According to PET-OMAD-S (machine-learned potential), Si(110) surface (space group C2/m) (slab thickness 13.9 Å, H-passivated) has a surface energy γ relative to the bulk crystal and gas-phase H2 of 0.093 J m⁻². According to PET-OMAD-S (machine-learned potential), the (100) surface of SnSi2Ge3 (space group Pmn21) (8.1 Å film, hydrogen-capped) has a surface energy γ relative to the bulk crystal and gas-phase H2 of 0.246 J m⁻². At the MACE-MPA-0 (machine-learned potential) level, the (100) surface of SiGe5 (space group I-4m2) (8.0 Å film, hydrogen-capped) shows a surface energy γ relative to the bulk crystal and gas-phase H2 of 0.280 J m⁻². At the PET-OMAD-S (machine-learned potential) level, ordered Si0.5Ge0.5(001) surface (space group C2/c) (slab thickness 7.2 Å, H-passivated) shows a surface energy γ relative to the bulk crystal and gas-phase H2 of 0.243 J m⁻². According to DFT-PBE, ordered Ge0.75Sn0.25(10-10) surface (space group P-3m1) (slab thickness 14.4 Å, H-passivated) (remark: doubtful: it includes the strain energy of another functional's geometry) has a surface energy γ relative to the bulk crystal and gas-phase H2 of 0.326 J m⁻². According to SevenNet-0 (machine-learned potential), diamond-cubic Ge(001) surface (space group Fd-3m) (slab thickness 14.4 Å, H-passivated) has a surface energy γ relative to the bulk crystal and gas-phase H2 of 0.371 J m⁻². At the PET-OMat-S (machine-learned potential) level, the (0001) surface of SnGe (space group R-3m) (7.2 Å film, hydrogen-capped) shows a surface energy γ relative to the bulk crystal and gas-phase H2 of 0.351 J m⁻². At the DFT (r2SCAN) level, SnGeSi(11-20) surface (space group P3m1) (slab thickness 6.2 Å, H-passivated) (remark: doubtful: it includes the strain energy of another functional's geometry) shows a surface energy γ relative to the bulk crystal and gas-phase H2 of 0.254 J m⁻². At the SevenNet-l3i5 (machine-learned potential) level, 3C-SiC(110) surface (slab thickness 9.3 Å, H-passivated) shows a surface energy γ relative to the bulk crystal and gas-phase H2 of -0.167 J m⁻². According to DFT-PBEsol, SnSi2(100) surface (space group I-4m2) (slab thickness 4.1 Å, H-passivated) has a surface energy γ relative to the bulk crystal and gas-phase H2 of 0.236 J m⁻². According to DFT-PBE, zinc blende SnC(110) surface (space group F-43m) (slab thickness 9.0 Å, H-passivated) has a surface energy γ relative to the bulk crystal and gas-phase H2 of -0.238 J m⁻². According to DFT (LDA), the (100) surface of SiSn (space group Imm2) (8.4 Å film, hydrogen-capped) (remark: doubtful: it includes the strain energy of another functional's geometry) has a surface energy γ relative to the bulk crystal and gas-phase H2 of 0.057 J m⁻².